Calculated properties

We ran r²SCAN on r²SCAN+rVV10 geometries on a free-standing (001) film of 6 cation layers cut from polar orthorhombic (Pca21) Hf0.5Zr0.5O2 (polar axis c, Hf and Zr in alternate planes, 1×2 cell, with 2 × (OH⁻ added on the positive face and H⁺ added on the negative face), doped with 1 Ti for Hf per 53 Å² cell, dopants in the outermost cation layer at the polarization's negative face) (remark: not checked against measurements) and found that its energy to dissolve rutile TiO2 in the host and precipitate monoclinic HfO2 is -0.392 eV per Ti.

We ran harmonic transition-state theory on rev-vdW-DF2 on the reaction Al(CH3)3Br* + TaBr4* → Al(CH3)2Br* + Ta(CH3)Br4* on the Al-terminated Al3Ta(110) surface (remark: this method missed its lab check on barriers; only an estimate, as no saddle converged; further bonds break past the saddle) and found that its lg(kf/s⁻¹) at 200 °C, site-normalised, unit coverages is -6.4, its lg(kf/s⁻¹) at 300 °C, site-normalised, unit coverages is -3.1, its lg(kf/s⁻¹) at 400 °C, site-normalised, unit coverages is -0.8 and its log10(k_rev/s⁻¹) at 300 °C, per site at unit coverages is 1.1.